Computed values

DFT-r2SCAN gives La2CoGe2 (space group C2/m) a d ln μ/d ln V of the magnetic moment μ of 0.95 and a hydrostatic bulk modulus of 65.6 GPa.

DFT-r2SCAN predicts that Ta3FeRu4 (space group Pmmm) has a D(EF) with spin-orbit interaction of 0.46 per eV per atom and a cohesive energy Ec including the spin-orbit interaction of 6.79 eV atom⁻¹.

DFT-r2SCAN predicts that Ca2Rh2Cu (space group Immm) has a partial DOS of Ca 3d states at EF per eV and Ca atom of 0.22, a partial DOS of Rh 4d states at EF per eV and Rh atom of 0.61 and a partial DOS of Cu 3d states at EF per eV and Cu atom of 0.19.

DFT-r2SCAN gives Cu2Sc2O5 (space group Pna2_1) an effective mass of electrons of 9.00 m_e.

DFT-HSE06 gives BiCrCl6 (space group C2) a calculated min. direct gap of 3.53 eV and a calculated band gap including spin-orbit coupling of 3.40 eV.

DFT-HSE06 gives KGdPdO3 (space group C2/m) a calculated min. direct gap of 2.71 eV.

DFT-r2SCAN gives Zr2ON2 (space group P1) a per-atom electron population of the occupied Zr(4d) states of 1.9, an occupied Zr 4d band centre relative to the VBM of -3.21 eV, a per-atom electron population of the occupied O(2p) states of 4.9, an occupied O 2p band centre relative to the VBM of -4.01 eV, a per-atom electron population of the occupied N(2p) states of 4.2 and an occupied N 2p band centre relative to the VBM of -2.10 eV.

r²SCAN+rVV10 shifted to the HSE06 gap gives Pd(NH3)2(NO2)2 (space group P-1) a refractive index n at 58° from [100] (λ = 589 nm) of 1.62, a b-axis refractive index at 589 nm of 1.94 and an index of refraction at 589 nm for light polarized 31° from the c-axis of 2.02.

DFT-r2SCAN predicts that Y6ScZn2 (space group C2/m) has a μ0M of 0.036 T and a DOS spin polarization at EF of 16 %.

DFT-r2SCAN predicts that Li2Pt2Zn3Al (space group P-4m2) has a resistivity–mean free path product along the worst axis of 10.4 ×10⁻¹⁶ Ω m².

DFT-r2SCAN gives ScMgCu4Al2 (space group P4/mmm) an absorptive part of the interband relative permittivity at 0.5 eV of 66, an absorptive part of the interband relative permittivity at 0.75 eV of 52, an absorptive part of the interband relative permittivity at 1 eV of 29, an absorptive part of the interband relative permittivity at 1.25 eV of 29, an absorptive part of the interband relative permittivity at 1.5 eV of 31 and an absorptive part of the interband relative permittivity at 2 eV of 22.

r²SCAN+U+rVV10 shifted to the HSE06 gap predicts that scacchite (MnCl2) (space group R-3m) has an absorption threshold for vertical transitions at α = 1 μm⁻¹ of 5.79 eV, a calculated offset of the absorption onset above the band gap of 1.12 eV, an absorption threshold for vertical transitions at α = 10 μm⁻¹ of 6.50 eV, an absorption coefficient at 589 nm from direct transitions of 0.00 per μm and a η_max of an ideal 0.5 μm thick solar cell (direct transitions only) of 0.0 %.

DFT-r2SCAN predicts that TlCu6S4 (space group I4/mmm) has a real relative permittivity (n² − k²) at 633 nm of 10 and an ε″(633 nm) of 4.8.

r²SCAN+rVV10 predicts that Ba2ZnZrS5 (space group Cmc21) has a hole effective mass along the a axis of 1.1 m_e, an effective mass of holes in the c direction of 1.4 m_e and a b-axis hole effective mass of 2.3 m_e.

DFT-r2SCAN gives Cr3GaN (space group P2_1/m) a Fermi-level density of states of 0.21 per eV per atom.

DFT-r2SCAN predicts that La2PdAg (space group P2_1/m) has a resistivity–mean free path product along the worst axis of 18.1 ×10⁻¹⁶ Ω m².

DFT-r2SCAN predicts that GaMoSbO6 (space group P42nm) has a ρ of 6.42 g/cc.

r²SCAN shifted to the HSE06 gap predicts that AgBiMo2O8 (space group I-4m2) has a long-wavelength limit of the optical refractive index n∞ of 2.15, an ε_inf of 4.62, a refractive index at 589 nm of 2.22, an optical anisotropy Δn in the long-wavelength limit of 0.133, a Δn(589 nm) of 0.156 and an Abbe's number of 21.

DFT-r2SCAN gives Nb6GaSn (space group Pm-3) a calculated bandgap of 0.00 eV.

DFT-r2SCAN gives CoAl5 (space group I4/mcm) a resistivity–mean free path product along the worst axis of 45.2 ×10⁻¹⁶ Ω m².

DFT-r2SCAN gives RhPt3Ga (space group Cmcm) an average Bader charge of Rh of 0.01 e, an average Bader charge of Pt of -0.31 e and an average Bader charge of Ga of 0.93 e.

DFT-r2SCAN predicts that Sr2Rh2Ir (space group Immm) has a calculated band gap including spin-orbit coupling of 0.00 eV.

DFT-r2SCAN predicts that YZn3Al (space group I4mm) has a minimum zinc–aluminum bond distance d_min of 2.42 Å, a shortest Zn–Zn distance of 2.49 Å and a minimum yttrium–zinc bond distance d_min of 3.17 Å.

r²SCAN+U+rVV10 predicts that Rb4MnSbCl12 (space group P4/mmm) has a volume per atom of 27.4 Å3/atom.